DFT results

PET-OMat-S (machine-learned potential) gives WMoN2 (P63/mmc) a bulk modulus of 378 GPa.
rVV10 gives MoWTe4 (P-6m2) a bulk modulus of 40 GPa.
PET-OMat-S (machine-learned potential) predicts that monoclinic hafnium tantalum nitride HfTaN (Pm, no. 6) has a bulk modulus of 223 GPa.
PET-OMat-S (machine-learned potential) gives hexagonal Ca$_{3}$Ag$_{3}$PAs$_{2}$ (P$\bar{6}$, no. 174) a bulk modulus of 61 GPa.
PET-OMAD-S+D3(BJ) (machine-learned potential) gives cubic calcium titanate (CaTiO$_{3}$) (Pm$\bar{3}$m, no. 221) (at the lattice parameters of SrTiO$_{3}$) a bulk modulus of 162 GPa. When CaTiO3 (GdFeO3-type perovskite, Pnma) is measured, the bulk modulus is 171 GPa (isothermal, from high-pressure compression).
PET-OMat-S (machine-learned potential) gives tetragonal intermetallic Ti$_{2}$WMoAl$_{12}$ (P4/mmm, no. 123) a bulk modulus of 119 GPa.
GGA-PBEsol gives tetragonal zirconium silicon selenide (ZrSiSe) (P4/nmm, no. 129) (at the lattice parameters of ZrSiS) a bulk modulus of 176 GPa. Measurements on ZrSiSe (tetragonal P4/nmm) find a bulk modulus of 80 GPa (298 K, Birch-Murnaghan fit, B0' = 16, high-pressure synchrotron XRD).
GGA-PBEsol gives orthorhombic scandium indium nitride Sc$_{2}$InN$_{3}$ (Immm, no. 71) a bulk modulus of 200 GPa.